{"formula": "chalcopyrite-type zinc silicon diphosphide", "case": "electrons", "xc": "PBEsol on HSE06 bands", "total DOS mass m_d* at T = 300 K [m0]": 0.43, "band-edge effective density of states at T = 300 K [×10¹⁹ per cm³]": 0.71, "S (model, 1e18 cm⁻³, 300 K) [uV/K]": -340, "PF_max (model, 300 K) [μW/(cm K²)]": 23, "ε_∞": 9.40, "static relative permittivity": 11.1}
{"formula": "zincblende aluminium phosphide", "case": "holes", "xc": "PBEsol on HSE06 bands + spin-orbit coupling", "remark": "The power factor isn't converged with the carriers' mesh of wavevectors", "total DOS mass m_d* at T = 300 K [m0]": 1.6, "band-edge effective density of states at T = 300 K [×10¹⁹ per cm³]": 4.9, "S (model, 1e18 cm⁻³, 300 K) [uV/K]": 520, "PF_max (model, 300 K) [μW/(cm K²)]": 30, "ε_∞": 7.30, "static relative permittivity": 9.5}
{"formula": "Sn3GeO8", "sg": "Immm", "case": "holes", "xc": "PBEsol on HSE06 bands", "total DOS mass m_d* at T = 300 K [m0]": 1.5, "band-edge effective density of states at T = 300 K [×10¹⁹ per cm³]": 4.5, "S (model, 1e18 cm⁻³, 300 K) [uV/K]": 490, "PF_max (model, 300 K) [μW/(cm K²)]": 3.9, "ε_∞": 4.10, "static relative permittivity": 13.5}
{"formula": "hexagonal dilithium peroxide", "case": "electrons", "xc": "PBEsol on HSE06 bands", "total DOS mass m_d* at T = 300 K [m0]": 1.3, "band-edge effective density of states at T = 300 K [×10¹⁹ per cm³]": 3.9, "S (model, 1e18 cm⁻³, 300 K) [uV/K]": -470, "PF_max (model, 300 K) [μW/(cm K²)]": 3.6, "ε_∞": 2.70, "static relative permittivity": 8.6}
{"formula": "hexagonal gallium monosulfide", "case": "holes", "xc": "PBEsol on HSE06 bands", "total DOS mass m_d* at T = 300 K [m0]": 1.1, "band-edge effective density of states at T = 300 K [×10¹⁹ per cm³]": 3.1, "S (model, 1e18 cm⁻³, 300 K) [uV/K]": 450, "PF_max (model, 300 K) [μW/(cm K²)]": 7.2, "ε_∞": 5.90, "static relative permittivity": 8.2}
{"formula": "CaSnO3", "sg": "R-3", "case": "electrons", "xc": "PBEsol on HSE06 bands", "total DOS mass m_d* at T = 300 K [m0]": 0.38, "band-edge effective density of states at T = 300 K [×10¹⁹ per cm³]": 0.60, "S (model, 1e18 cm⁻³, 300 K) [uV/K]": -320, "PF_max (model, 300 K) [μW/(cm K²)]": 3.8, "ε_∞": 3.50, "static relative permittivity": 10.9}
{"formula": "Ge₂SeS", "sg": "P2₁/m", "case": "holes", "xc": "PBEsol on HSE06 bands", "total DOS mass m_d* at T = 300 K [m0]": 1.3, "band-edge effective density of states at T = 300 K [×10¹⁹ per cm³]": 3.9, "S (model, 1e18 cm⁻³, 300 K) [uV/K]": 510, "PF_max (model, 300 K) [μW/(cm K²)]": 6.3, "ε_∞": 11.9, "static relative permittivity": 19.5}
{"formula": "lithium niobite (LiNbO₂)", "sg": "P6₃/mmc", "case": "holes", "xc": "PBEsol on HSE06 bands", "total DOS mass m_d* at T = 300 K [m0]": 0.76, "band-edge effective density of states at T = 300 K [×10¹⁹ per cm³]": 1.7, "S (model, 1e18 cm⁻³, 300 K) [uV/K]": 400, "PF_max (model, 300 K) [μW/(cm K²)]": 7.5, "ε_∞": 7.50, "static relative permittivity": 14.0}
{"formula": "chalcopyrite magnesium silicon diphosphide", "sg": "I-42d", "case": "holes", "xc": "PBEsol on HSE06 bands + spin-orbit coupling", "total DOS mass m_d* at T = 300 K [m0]": 0.47, "band-edge effective density of states at T = 300 K [×10¹⁹ per cm³]": 0.81, "S (model, 1e18 cm⁻³, 300 K) [uV/K]": 350, "PF_max (model, 300 K) [μW/(cm K²)]": 9.4, "ε_∞": 7.70, "static relative permittivity": 10.3}
{"formula": "chalcopyrite CuBS₂", "case": "holes", "xc": "PBEsol on HSE06 bands + spin-orbit coupling", "remark": "The power factor isn't converged with the carriers' mesh of wavevectors", "total DOS mass m_d* at T = 300 K [m0]": 0.79, "band-edge effective density of states at T = 300 K [×10¹⁹ per cm³]": 1.8, "S (model, 1e18 cm⁻³, 300 K) [uV/K]": 420, "PF_max (model, 300 K) [μW/(cm K²)]": 33, "ε_∞": 7.30, "static relative permittivity": 8.5}
{"formula": "InAl₃As₄", "sg": "P-43m", "case": "holes", "xc": "PBEsol on HSE06 bands + spin-orbit coupling", "total DOS mass m_d* at T = 300 K [m0]": 1.0, "band-edge effective density of states at T = 300 K [×10¹⁹ per cm³]": 2.6, "S (model, 1e18 cm⁻³, 300 K) [uV/K]": 440, "PF_max (model, 300 K) [μW/(cm K²)]": 17, "ε_∞": 8.80, "static relative permittivity": 11.0}
{"formula": "MgZn₇Se₈", "sg": "F-43m", "case": "holes", "xc": "PBEsol on HSE06 bands + spin-orbit coupling", "total DOS mass m_d* at T = 300 K [m0]": 1.1, "band-edge effective density of states at T = 300 K [×10¹⁹ per cm³]": 2.9, "S (model, 1e18 cm⁻³, 300 K) [uV/K]": 460, "PF_max (model, 300 K) [μW/(cm K²)]": 8.8, "ε_∞": 5.90, "static relative permittivity": 9.0}
{"formula": "GaAl₇N₈", "sg": "Cm", "case": "holes", "xc": "PBEsol on HSE06 bands + spin-orbit coupling", "total DOS mass m_d* at T = 300 K [m0]": 1.6, "band-edge effective density of states at T = 300 K [×10¹⁹ per cm³]": 5.3, "S (model, 1e18 cm⁻³, 300 K) [uV/K]": 510, "PF_max (model, 300 K) [μW/(cm K²)]": 18, "ε_∞": 4.20, "static relative permittivity": 8.2}
{"formula": "rock-salt YN", "sg": "Fm-3m", "case": "holes", "xc": "PBEsol on HSE06 bands + spin-orbit coupling", "total DOS mass m_d* at T = 300 K [m0]": 0.89, "band-edge effective density of states at T = 300 K [×10¹⁹ per cm³]": 2.1, "S (model, 1e18 cm⁻³, 300 K) [uV/K]": 440, "PF_max (model, 300 K) [μW/(cm K²)]": 19, "ε_∞": 9.50, "static relative permittivity": 85.8}
{"formula": "stibnite antimony(III) sulfide", "case": "holes", "xc": "PBEsol on HSE06 bands + spin-orbit coupling", "total DOS mass m_d* at T = 300 K [m0]": 0.67, "band-edge effective density of states at T = 300 K [×10¹⁹ per cm³]": 1.4, "S (model, 1e18 cm⁻³, 300 K) [uV/K]": 390, "PF_max (model, 300 K) [μW/(cm K²)]": 2.7, "ε_∞": 11.2, "static relative permittivity": 66.5}
{"formula": "zincblende gallium(III) nitride", "case": "electrons", "xc": "PBEsol on HSE06 bands", "total DOS mass m_d* at T = 300 K [m0]": 0.20, "band-edge effective density of states at T = 300 K [×10¹⁹ per cm³]": 0.22, "S (model, 1e18 cm⁻³, 300 K) [uV/K]": -250, "PF_max (model, 300 K) [μW/(cm K²)]": 25, "ε_∞": 5.20, "static relative permittivity": 9.8}
{"formula": "2H-tungsten(IV) selenide", "case": "electrons", "xc": "PBEsol on HSE06 bands + spin-orbit coupling", "total DOS mass m_d* at T = 300 K [m0]": 1.6, "band-edge effective density of states at T = 300 K [×10¹⁹ per cm³]": 5.3, "S (model, 1e18 cm⁻³, 300 K) [uV/K]": -490, "PF_max (model, 300 K) [μW/(cm K²)]": 35, "ε_∞": 11.0, "static relative permittivity": 11.2}
{"formula": "stannite Cu2ZnGeS4", "sg": "I-42m", "case": "electrons", "xc": "PBEsol on HSE06 bands + spin-orbit coupling", "total DOS mass m_d* at T = 300 K [m0]": 0.21, "band-edge effective density of states at T = 300 K [×10¹⁹ per cm³]": 0.24, "S (model, 1e18 cm⁻³, 300 K) [uV/K]": -250, "PF_max (model, 300 K) [μW/(cm K²)]": 10, "ε_∞": 7.50, "static relative permittivity": 10.0}
{"formula": "InAl₃P₄", "sg": "P-43m", "case": "electrons", "xc": "PBEsol on HSE06 bands + spin-orbit coupling", "total DOS mass m_d* at T = 300 K [m0]": 0.84, "band-edge effective density of states at T = 300 K [×10¹⁹ per cm³]": 1.9, "S (model, 1e18 cm⁻³, 300 K) [uV/K]": -430, "PF_max (model, 300 K) [μW/(cm K²)]": 27, "ε_∞": 7.90, "static relative permittivity": 10.2}
{"formula": "InAl₇N₈", "sg": "Cm", "case": "electrons", "xc": "PBEsol on HSE06 bands", "total DOS mass m_d* at T = 300 K [m0]": 0.30, "band-edge effective density of states at T = 300 K [×10¹⁹ per cm³]": 0.40, "S (model, 1e18 cm⁻³, 300 K) [uV/K]": -300, "PF_max (model, 300 K) [μW/(cm K²)]": 17, "ε_∞": 4.30, "static relative permittivity": 8.4}
{"formula": "chalcopyrite CuAlSe2", "sg": "I-42d", "case": "holes", "xc": "PBEsol on HSE06 bands + spin-orbit coupling", "total DOS mass m_d* at T = 300 K [m0]": 0.78, "band-edge effective density of states at T = 300 K [×10¹⁹ per cm³]": 1.7, "S (model, 1e18 cm⁻³, 300 K) [uV/K]": 430, "PF_max (model, 300 K) [μW/(cm K²)]": 11, "ε_∞": 6.50, "static relative permittivity": 8.4}
{"formula": "tellurium(VI) oxide (TeO₃)", "sg": "R-3c", "case": "electrons", "xc": "PBEsol on HSE06 bands", "total DOS mass m_d* at T = 300 K [m0]": 0.52, "band-edge effective density of states at T = 300 K [×10¹⁹ per cm³]": 0.95, "S (model, 1e18 cm⁻³, 300 K) [uV/K]": -360, "PF_max (model, 300 K) [μW/(cm K²)]": 3.8, "ε_∞": 4.30, "static relative permittivity": 12.9}
{"formula": "zincblende beryllium selenide", "case": "holes", "xc": "PBEsol on HSE06 bands + spin-orbit coupling", "total DOS mass m_d* at T = 300 K [m0]": 0.90, "band-edge effective density of states at T = 300 K [×10¹⁹ per cm³]": 2.2, "S (model, 1e18 cm⁻³, 300 K) [uV/K]": 430, "PF_max (model, 300 K) [μW/(cm K²)]": 24, "ε_∞": 5.50, "static relative permittivity": 7.2}
{"formula": "cadmium silicon diphosphide chalcopyrite", "case": "holes", "xc": "PBEsol on HSE06 bands + spin-orbit coupling", "remark": "The power factor isn't converged with the carriers' mesh of wavevectors", "total DOS mass m_d* at T = 300 K [m0]": 0.43, "band-edge effective density of states at T = 300 K [×10¹⁹ per cm³]": 0.70, "S (model, 1e18 cm⁻³, 300 K) [uV/K]": 340, "PF_max (model, 300 K) [μW/(cm K²)]": 11, "ε_∞": 9.50, "static relative permittivity": 12.0}